DFT results

Q: What does r2SCAN+rVV10 give for the reaction PH3(g) + Cl* → PH2* + HCl(g) (exchange with a surface group; the two bonds swap partners) at a surface Si atom on Si(001)-2x1:Cl (surface cell area 2.36 nm²)?
A: The P-Si bond length of the newly formed bond in the product is 2.26 Å.